Computed values

At the harmonic transition-state theory on r²SCAN+rVV10//rev-vdW-DF2 level, the reaction Ir(C2H4)2(Cp)* → Ir(C2H4)2* + (Cp)* on Ir(111) precovered with 1.2 (Cp) per nm² (slab cell with a surface area of 1.61 nm²) (remark: the same calculation in rev-vdW-DF2 missed its lab check on clean surfaces' barriers; any barrier to entering the layer is left out; DFT didn't follow the whole path; may be too fast, as any rise to the separated fragments isn't counted) shows a log10 of the reaction probability per collision from the gas (300 °C, if the layer doesn't block it) of -3.3.